Computed values

tetragonal Nb₂CoRu₅B₂ in No. 127 by r²SCAN => 4d-projected local density of states at the Fermi level per eV per niobium atom 0.66, 3d-projected local density of states at the Fermi level per eV per cobalt atom 0.54, 4d-projected local density of states at the Fermi level per eV per ruthenium atom 0.51, 2p-projected local density of states at the Fermi level per eV per boron atom 0.075
orthorhombic Ba₂Ti₂O₅ in No. 47 by r²SCAN+U => 5d-projected local density of states at the Fermi level per eV per barium atom 0.051, 3d-projected local density of states at the Fermi level per eV per titanium atom 0.50, 2p-projected local density of states at the Fermi level per eV per oxygen atom 0.015
orthorhombic LiCeZrS₄ in No. 74 by r²SCAN => 5d-projected local density of states at the Fermi level per eV per cerium atom 0.024, 4f-projected local density of states at the Fermi level per eV per cerium atom 1.97, 4d-projected local density of states at the Fermi level per eV per zirconium atom 0.12, 3p-projected local density of states at the Fermi level per eV per sulfur atom 0.006
rhombohedral Sc₄Rh₂CuZn in No. 166 by r²SCAN => 3d-projected local density of states at the Fermi level per eV per scandium atom 0.63, 4d-projected local density of states at the Fermi level per eV per rhodium atom 0.30, 3d-projected local density of states at the Fermi level per eV per copper atom 0.15, 3d-projected local density of states at the Fermi level per eV per zinc atom 0.013